| formula | space group | case | functional | work function [eV] |
|---|---|---|---|---|
| Ir5CoAl4 intermetallic | P4/mmm | (1 1 0) face, slab thickness = 8.4 Å | GGA-PBEsol | 5.07 |
| tantalum vanadium boride (TaVB4) | P6/mmm | (11-20) face, slab thickness = 9.1 Å | optB88-vdW | 5.18 |
| VPt3Zn2 intermetallic | - | (110)-oriented film, ~8 Å thick ({110} of the parent tetragonal lattice) | r²SCAN | 4.86 |
| Ba2Mg2Ga intermetallic | C2/c | (0 0 1) face, slab thickness = 11.2 Å | HISS | 2.71 |
| Zr6RuIn intermetallic | R-3 | (10-10) face, slab thickness = 7.0 Å | HSE | 3.70 |
| MoNi3 intermetallic | P6_3/mmc | (10-10) face, slab thickness = 4.3 Å | BEEF-vdW | 4.96 |
| Ta2MoN3 | Pmc21 | (010) surface, 8.9 Å film | optPBE-vdW | 4.98 |
| Au4CuGa intermetallic | Cmmm | (0 1 0) face, slab thickness = 10.9 Å | vdW-DF3-opt2 | 5.20 |